Calculated properties

compound; case; functional; remark; lattice thermal conductivity at 200 K [W/(m K)]; lattice thermal conductivity at 400 K [W/(m K)]; lattice thermal conductivity at 600 K [W/(m K)]
zinc-blende InAs; H substituting for As, defect charge +2, off-center H resembling an interstitial next to a vacancy, scattering by free carriers excluded, 1e20 defects per cm³; PBEsol (partly with r2SCAN force constants) + T-matrix and Boltzmann transport; "the same calculation in r2SCAN missed its lab check on dopants that give free carriers; the defect's scattering is probably a little low; the host's gap nearly or wholly closes in this functional"; 9.81; 5.92; 4.27